Calculated properties

compound; space group; case; theory; result
Cd3O2S; Cc; Se substituting for S, 1 in 6; RS-DDH; "computed widest DOS gap near the Fermi level E_F 1.100 eV; computed electronic gap between occupied and empty levels 1.100 eV"
YSc5P6; C2/m; (010) surface, 16.9 Å film; hybrid DFT (HSE06); computed band gap 0.00 eV